First-principles data

According to r2SCAN+U+rVV10, PbMnZrO5 [R3] has a formation energy per atom of -2.4 eV/atom.
According to r2SCAN, CrRu4Ga2Al [P4/mmm] has a formation energy per atom of -0.4 eV/atom.
According to r2SCAN, ZrTi2Si [P4/mmm] has a formation energy per atom of -0.6 eV/atom.
At the r2SCAN+U level, RbCuCoO2 [P21] shows a formation energy per atom of -1.1 eV/atom.